[BLYP] inverse spinel In2MgS4 (space group Imma, orthorhombic) (remark: in the model cell's axes, which needn't be the real crystal's): elastic stiffness constant C11 = 103 GPa, elastic stiffness constant C12 = 24.3 GPa, elastic stiffness constant C13 = 47.8 GPa, elastic stiffness constant C33 = 76.2 GPa, elastic stiffness constant C44 = 36.3 GPa, elastic stiffness constant C66 = 14.0 GPa